DFT results

protonolysis reaction WOCl4(g) + HBr(g) → WOBrCl3(g) + HCl(g) by r2SCAN-D4//ωB97X-D3(BJ) (remark: the same calculation in ωB97M-V missed its lab check on transition metals' reaction enthalpies) -> enthalpy of reaction at 298 K 1.6 kJ mol⁻¹